DFT results

With ωB97M-V//ωB97X-D3(BJ), we obtain for the gas-phase ion-pair formation e⁻ + HfCp(NH2)2 → HfCp(NH2)⁺ + NH2⁻ + e⁻ (remark: not checked against measurements) a thermodynamic threshold (T = 0 K) of 9.69 eV.
With harmonic transition-state theory on r²SCAN+rVV10//rev-vdW-DF2, we obtain for the reaction Co(CH3NC(CH3)NCH2)* → Co* + CH3NC(CH3)NCH2* on Co/Si-terminated CoSi(100) precovered with 6.8 SiCl per nm² (1.17 nm² cell) (remark: the same calculation in rev-vdW-DF2 missed its lab check on clean surfaces' barriers; the energy of spin polarization is rev-vdW-DF2's; the layer has a lower arrangement that the search missed; the saddle has no imaginary mode on a rigid slab; the layer rearranges into a lower form than its reference; the slab's lower magnetic state isn't used) a log10(k1/s⁻¹), forward step, T = 200 °C of 10.8, a log10(k1/s⁻¹), forward step, T = 300 °C of 11.2 and a log10(k1/s⁻¹), forward step, T = 400 °C of 11.4.
Calculations on HfIr3 (space group Pm-3m) (r2SCAN structure) with HSE yield a vF (Fermi-surface average) of 7.74 ×10⁵ m/s.
Calculations on a freestanding (010)-oriented ZrO₂ thin film 6 cation layers thick, cut from the ferroelectric orthorhombic Pca2_1 phase (polar c axis, 1 NH substituting for O per face in a 27 Å² surface cell) with one-shot HSE06 on r²SCAN+rVV10 orbitals and geometries (remark: not checked against measurements; sensitive to the arrangement of H; the k-mesh can miss a band edge) yield an E_vac − E_VBM averaged over both surfaces of 6.28 eV, an average electron affinity (EA) of the top and bottom surfaces of 2.40 eV and a calculated band gap (counting any surface states) of 3.9 eV.
With PBEsol + harmonic transition-state theory on rescaled r²SCAN geometries and vibrations, we obtain for O migration by the interstitial mechanism in Ru (space group P63/mmc) (in the fastest direction, along [001]) (remark: the same calculation in r2SCAN missed its lab check on diffusivities; reaching this path from the most stable site may cost more) a common logarithm of the diffusion constant in m² s⁻¹ at 100 °C of -20.9, a common logarithm of the diffusion constant in m² s⁻¹ at 400 °C of -14.5, a common logarithm of the diffusion constant in m² s⁻¹ at 800 °C of -11.5, an apparent activation energy of the diffusion coefficient at 400 °C of 1.07 eV and a log₁₀[D₀/(m² s⁻¹)] at 400 °C of -6.5.
Calculations on rhodium substituting for germanium (Rh_Ge) in zincblende GeSi (space group F4̄3m, No. 216) (chemical potentials referenced to the elemental phases) with HSE (remark: not converged with the cell's size; a hybrid suits this metal reservoir poorly; not checked against measurements) yield a defect formation energy at mid-gap of 0.32 eV, a favoured charge state with the Fermi energy at the middle of the band gap of 0.00 e, an E_f(q = +1, EF = E_VBM) of 0.00 eV, an E_f(q = 0, EF = E_VBM) of 0.32 eV and an E_f(q = -1, EF = E_VBM) of 1.01 eV.
With ωB97M(2)//PBE0-D3(BJ), we obtain for gaseous TaF3 a singlet–triplet gap, E(triplet) − E(singlet) of 55.6 kJ mol⁻¹.
With LAK on r²SCAN geometries, we obtain for an O atom (bonded to 3 In and 1 Ga at 1.87 to 2.28 Å) in amorphous mixed oxide of indium, gallium and zinc in the atomic proportions 4:1:1 (defect-free, melt-quenched sample 2) (remark: such values missed their lab check; a learned potential made the glass) a ¹⁷O quadrupolar coupling constant C_Q of 3.24 MHz.
With optB88-vdW//r²SCAN+rVV10, we obtain for the reaction HfCl4 → HfCl3* + Cl* at a full inhibitor layer of CF3COOH (bound by CF3COOH → C2OF3* + O* + ½ H2; 3.4 per nm²), less one molecule per cell, on clean tungsten (110) surface (in-plane cell area 1.48 nm²) (remark: not checked against measurements; an unconfirmed saddle) an apparent barrier (transition state vs. separated reactants) of -1.55 eV and an ETS(inhibited) − ETS(uninhibited), each at its best site of 0.90 eV.
Calculations on the gas-phase dissociative ionization e⁻ + HfEt → Hf + C2H5⁺ + 2 e⁻ with PBE0-D3(BJ)//ωB97X-D3(BJ) (remark: not checked against measurements; an atom's spin-orbit lowering may be too small) yield a thermodynamic threshold (T = 0 K) of 10.86 eV.
With optB88-vdW//r²SCAN+rVV10, we obtain for the reaction [C6H5O]* + MoCl5 → Cl* + [C6H5O]MoCl4 at a full inhibitor layer of phenol (bound by phenol + OH* → C6H5O* + H2O; 3.6 per nm²), less one molecule per cell, on amorphous Al₂O₃ with 7.2 OH per 100 Å² of surface (in-plane cell area 1.11 nm²) (remark: not checked against measurements; one patch of a glass that a learned potential made; the separated products may be too high; the slab has a lower form) an overall energy change of reaction from isolated reactants to isolated products of 0.26 eV.
With RPBE, we obtain for a regular Al-O bond near the interface of Al2O3 on Al0.25Ga0.75N(0001) (1.6 Å into the amorphous Al2O3 from interface 1, the Ga face, (0001), of Al0.25Ga0.75N against Al2O3, total charge 0, reaction: among the atoms of Al-O + H2O, a step that breaks Ga-O, O-Al, O-Al, Al-O and O-H and forms Ga-O, Al-O, O-H, O-Al, Al-O, Al-O and Al-O) (remark: one path at one site in one model; not checked against measurements) a ΔE = E_final − E_initial of -0.68 eV.